At the r2SCAN, against HSE06's band edges level, Mg on In's site in LaInN2 in Pna21 shows a donor ionisation energy (EC − ED) of 1.49 eV, a defect acceptor level above the valence band edge of 0.81 eV and a min(ET − EV, EC − ET) for the deepest defect level of 0.81 eV. At the r2SCAN+rVV10 level, Li2MgCl4 in P4122 shows a density of 2.16 g/cc, an energy relative to competing phases of -2 meV/atom and an atomisation energy per atom of 3.64 eV/atom. According to r²SCAN, La7Gd9Si8O40 in P1 has a calculated energy gap of 4.61 eV. At the r²SCAN level, Ca2Si3O8 in P21/c shows an electron self-trapping energy of 0.59 eV and a depth of the electron polaron state below the conduction band minimum of 3.65 eV. At the LDA level, Sc6WN8 in Fm-3m shows a density of 5.53 g/cc and an energy relative to competing phases of 57 meV/atom. At the r2SCAN+rVV10 level, Tm2SbTe3 in P-4m2 shows a density of 8.45 g/cc, an energy relative to competing phases of 102 meV/atom and a total DOS at the Fermi energy of 0.13 per eV per atom. At the r²SCAN level, a neutral Ni vacancy in Tc3NiPd2 in Pmmn (Ni-rich) shows a defect formation energy of 2.04 eV. According to r2SCAN+rVV10, Ca5Cu2Ga2As4S2 in R-3m has a density of 4.26 g/cc, an energy relative to competing phases of 12 meV/atom and an atomisation energy per atom of 4.21 eV/atom.